Simulation summary

| compound | space group | system | method | result |
|---|---|---|---|---|
| YRuPbSi | #11 | - | DFT (PBEsol) | DOS within ~0.4 eV of E$_{F}$ 0.375 states/eV per atom |
| Ir$_{16}$Al$_{15}$Co | #225 | - | DFT-LDA | DOS within ~0.4 eV of E$_{F}$ 0.377 states/eV per atom; spin polarisation of the electronic states near the Fermi level -34.29 %; max. atomic spin moment m$_{s}$ 1.577 Bohr magnetons |
| In$_{3}$BiTe$_{4}$ | #59 | Zn on the In site (Zn$_\text{In}$) (site 2 of 2), 1 out of 12 | DFT (PBEsol) | DOS within ~0.4 eV of E$_{F}$ 0.435 states/eV per atom |
| Sr$_{2}$IrCu$_{3}$Ga$_{4}$ | #115 | - | DFT-LDA | DOS within ~0.4 eV of E$_{F}$ 0.493 states/eV per atom |
| HfZrO | #156 | - | HISS+SOC | DOS within ~0.4 eV of E$_{F}$ 0.193 states/eV per atom |
| MoCu5 | R-3c | - | r2SCAN+SOC | DOS within ~0.4 eV of E$_{F}$ 0.738 states/eV per atom |
| Nb8RuAl3C4 | Imm2 | Ta substituting for Nb (site 3 of 4), 6.25% Ta | rev-vdW-DF2 | DOS within ~0.4 eV of E$_{F}$ 0.422 states/eV per atom |
| Zr$_{2}$Ta$_{2}$WC$_{5}$ | #12 | - | HSEsol+SOC | DOS within ~0.4 eV of E$_{F}$ 0.216 states/eV per atom |
| Mg$_{4}$LaZn | #51 | neutral Mg monovacancy (V$_\text{Mg}$) (next to 2 La, 8 Mg and 2 Zn), 24-atom host supercell | DFT (r2SCAN) | DOS within ~0.4 eV of E$_{F}$ 0.585 states/eV per atom |
| TiTaW$_{2}$Mo$_{4}$ | #166 | - | DFT (r2SCAN) | DOS within ~0.4 eV of E$_{F}$ 0.626 states/eV per atom |
| ZrPt$_{2}$Si$_{2}$ | #129 | neutral Zr interstitial (Zr$_\text{i}$), 40-atom host supercell | hybrid DFT (HSE06) | DOS within ~0.4 eV of E$_{F}$ 0.311 states/eV per atom |
| Ca9In3O2 | P-3m1 | - | vdW-DF2 | DOS within ~0.4 eV of E$_{F}$ 0.726 states/eV per atom |